First-principles data

PtLu5Te4 (R-3m, No. 166) by r2SCAN+rVV10, from the optical spectrum => plasma energy of the free electrons 2.81 eV
ordered Ba0.5Sr0.5Tl3 (P4/mmm, No. 123), wavelength: 633, thickness: 10 by PBE, from the optical spectrum => plasma energy of the free electrons 5.95 eV
In2SbTe2 (I4/mmm) by r2SCAN, from the optical spectrum => plasma energy of the free electrons 6.01 eV
RaAc2Te3S3 (C2/m) by r2SCAN+rVV10, from the optical spectrum => plasma energy of the free electrons 5.25 eV
ordered Ta0.5Nb0.5NCl (Pmmn, No. 59) by r2SCAN+rVV10, from the optical spectrum => plasma energy of the free electrons 3.92 eV
Al3AuMg2 (Cmcm, No. 63) by r2SCAN, from the optical spectrum => plasma energy of the free electrons 6.00 eV
Al4CaNa (F-43m, No. 216) by r2SCAN, from the optical spectrum => plasma energy of the free electrons 6.48 eV
B1 lutetium monotelluride by r2SCAN+rVV10, from the optical spectrum => plasma energy of the free electrons 6.21 eV
Ni2SrGe2 (I4/mmm, No. 139) by r2SCAN, from the optical spectrum => plasma energy of the free electrons 5.18 eV
LiMgHgIn (F-43m) by r2SCAN, from the optical spectrum => plasma energy of the free electrons 5.45 eV
Nb2CN (P4/mmm, No. 123) by r2SCAN, from the optical spectrum => plasma energy of the free electrons 8.51 eV
AlCu3Li4P4 (P-43m, No. 215) by r2SCAN, from the optical spectrum => plasma energy of the free electrons 3.83 eV
PtLiSb (Pnma, No. 62) by r2SCAN, from the optical spectrum => plasma energy of the free electrons 4.97 eV
AlMg2Si3 (P4/mmm, No. 123) by r2SCAN, from the optical spectrum => plasma energy of the free electrons 10.03 eV
thorium dicarbide (P3121, No. 152), wavelength: 633, thickness: 10 by r2SCAN+rVV10, from the optical spectrum => plasma energy of the free electrons 5.14 eV
Al4In5Mg3C4 (P-3m1, No. 164), wavelength: 633, thickness: 10 by r2SCAN+rVV10, from the optical spectrum => plasma energy of the free electrons 4.53 eV
ordered Ba0.5Sr0.5Sn3 (P-6m2, No. 187) by r2SCAN, from the optical spectrum => plasma energy of the free electrons 5.28 eV
InHg2Mg2 (I4mm, No. 107), wavelength: 250, thickness: 10 by PBE, from the optical spectrum => plasma energy of the free electrons 7.81 eV
TlCd3K2 (R-3m, No. 166) by r2SCAN, from the optical spectrum => plasma energy of the free electrons 4.64 eV
full-Heusler Ga2RhLi by r2SCAN, from the optical spectrum => plasma energy of the free electrons 7.58 eV
CaIn7Sn (Fmm2), wavelength: 633, thickness: 10 by PBEsol, from the optical spectrum => plasma energy of the free electrons 6.06 eV
ordered Zr0.5Ti0.5N (R-3m, No. 166) by r2SCAN, from the optical spectrum => plasma energy of the free electrons 7.48 eV
SrPdGa (Pnma) by r2SCAN, from the optical spectrum => plasma energy of the free electrons 3.65 eV
AlZn2Nb (P4/mmm, No. 123) by r2SCAN, from the optical spectrum => plasma energy of the free electrons 4.90 eV
YNi4B (P6/mmm) by r2SCAN, from the optical spectrum => plasma energy of the free electrons 3.65 eV
Li3NbPd2 (P4/mmm) by r2SCAN, from the optical spectrum => plasma energy of the free electrons 5.20 eV
Al5CuLi3 (P-3m1, No. 164) by r2SCAN, from the optical spectrum => plasma energy of the free electrons 4.14 eV
AgBr2 (C2/m, No. 12), wavelength: 633, thickness: 10 by r2SCAN, from the optical spectrum => plasma energy of the free electrons 3.60 eV
Mg2Pt (P4/nmm) by r2SCAN, from the optical spectrum => plasma energy of the free electrons 6.13 eV
Ca2Mg2Hg (I4/mmm) by r2SCAN, from the optical spectrum => plasma energy of the free electrons 5.51 eV
Nb3Si2 (P4/mbm, No. 127) by r2SCAN, from the optical spectrum => plasma energy of the free electrons 4.07 eV
LuCI (C2/m, No. 12) by r2SCAN+rVV10, from the optical spectrum => plasma energy of the free electrons 3.18 eV